DFT results

When ScMg2TaO6 in Pmm2 is calculated with PBEsol, the theoretical minimum direct band gap is 2.551 eV.